1. YAlSc8Ga2N12 (space group C2/m): r2SCAN meta-GGA theoretical density 4.870 g/cm³, mean nearest-neighbour distance 2.180 Å, length of lattice vector a 8.901 Å, lattice parameter b 8.900 Å, lattice parameter c 7.097 Å, ∠(a, c) of the conventional cell 108.3 °
2. VTaC$_{2}$ (space group R$\bar{3}$m, rhombohedral): r2SCAN meta-GGA theoretical density 10.51 g/cm³, mean nearest-neighbour distance 2.147 Å, length of lattice vector a 3.071 Å, lattice parameter c 14.86 Å, mean distance d$_{avg}$ of the 6 nearest atoms from the V site 2.130 Å